First-principles data

## Ta2C(0001)/cubic TaN(100) interface, fit 2
r²SCAN+rVV10 results
ideal work of separation: 3.74 J m⁻²
shortest interatomic distance across the interface: 2.20 angstrom
CPD: 1.92 eV

## interface between NiAs and AlSb(001)
r²SCAN with HSE06 band edges results
remark: this method failed a lab check: a barrier's change between two contacts on one III–V crystal; this method failed a lab check: a barrier's change between two nitrides or other such compounds on Si or Ge
φ_Bn: 0.996 eV
φ_Bp: 0.576 eV

## P-4m2 Ga2AsP(112) [zincblende (110)] on I41/amd HfSiO4(101)
r²SCAN+rVV10 results
ideal work of separation: 0.593 J m⁻²
shortest interatomic distance across the interface: 1.97 angstrom
interface dipole potential: 0.470 eV

## Fm-3m Ir(111) on P21/c BaO2H2(10-1)
r²SCAN+rVV10 results
shortest interatomic distance across the interface: 2.09 angstrom
interface dipole potential: 2.78 eV

## MgGeP2(001)/BaSnO3(100) interface
r²SCAN+rVV10 with HSE06 band edges results
ΔE_v (film relative to the substrate): 2.12 eV
ΔE_c (film relative to the substrate): 1.62 eV

## F-43m CdTe(100) on I4/mcm BaTe2(112)
r²SCAN+rVV10 with HSE06 band edges results
ΔE_v (film relative to the substrate): -0.498 eV
ΔE_c (film relative to the substrate): -0.286 eV

## interface between Be and SiGe(001)
r²SCAN with HSE06 band edges results
φ_Bn: 0.773 eV
φ_Bp: 0.261 eV

## Mo2C(010)/c-BN(110) interface
r²SCAN+rVV10 results
remark: this method failed a lab check: work of separation
ideal work of separation: 2.39 J m⁻²

## rhombohedral MoS2(0001)/SrCuAs(0001) interface
r²SCAN+rVV10 with HSE06 band edges results
ΔE_v (film relative to the substrate): -1.19 eV
ΔE_c (film relative to the substrate): -0.308 eV

## LaS(100)/Co2MnSi(110) interface, fit 2
r²SCAN+rVV10 results
ideal work of separation: 1.97 J m⁻²
shortest interatomic distance across the interface: 2.74 angstrom
CPD: -2.73 eV

## Co2FeSi (space group Fm-3m), (211) surface
r²SCAN results
E_vac − E_F: 4.31 eV

## Mg2Si(111)/trigonal La2O3(0001) interface
r²SCAN+rVV10 with HSE06 band edges results
ΔE_v (film relative to the substrate): 3.37 eV
ΔE_c (film relative to the substrate): -1.36 eV

## ZrSeS/MoSeS bilayer
r²SCAN+rVV10 results
binding energy E_b: 15.3 meV/Å²
interface spacing: 3.38 angstrom
interface dipole energy: 0.0115 eV

## Ti5Si4(101)/PtIn2(110) interface
r²SCAN+rVV10 results
ideal work of separation: 2.53 J m⁻²
shortest interatomic distance across the interface: 2.41 angstrom
CPD: -0.00824 eV

## Ta4AlC3(0001)/Mg(0001) interface
r²SCAN+rVV10 results
ideal work of separation: 3.23 J m⁻²
shortest interatomic distance across the interface: 3.04 angstrom
CPD: 1.06 eV

## cubic perovskite BaPaO3
r²SCAN results
largest local moment: 0.73 Bohr magnetons
saturation magnetization: 0.00 T
E(lowest non-FM order) − E(FM): -4 meV per magnetic atom